Simulation summary

- cadmium nitride (CdN6) [C2], +2.4% uniaxial strain along [100], other dimensions held: DD-r2SCANH calculated direct band gap 4.959 eV